First-principles data

| Compound | Space group | Case | Functional | Remark | Result |
|---|---|---|---|---|---|
| Bi2CN2O2 | P-3m1 | keeping the Y2CN2O2 lattice | PBEsol+SOC | - | calculated smallest direct gap 2.200 eV |
| Ta2Co2SiGe | Pm | - | MS1 | doubtful: it includes the strain energy of another functional's geometry | energy of formation -0.08 eV per atom |